1. α-cristobalite SiO2(101) with 4.9 single silanols per nm², reaction O-Ti(OEt)3* + H2O → O-Ti(OH)(OEt)2* + EtOH (co-reactant's ligand exchange; following O-H* + Ti(OEt)4 → O-Ti(OEt)3* + EtOH; the grafted Ti is bonded to one O of the surface), 1.63 nm² cell: transition-state theory on HSE06-D3(BJ)//r²SCAN+rVV10 with a CCSD(T) cluster correction (remark: r2SCAN+rVV10 missed its lab check on barriers; the products lie above the transition state) log10 of the rate constant (s⁻¹) for reaction from the adsorbed state at 300 °C 9.7, log10 of the rate constant (s⁻¹) for reaction from the adsorbed state at 400 °C 10.1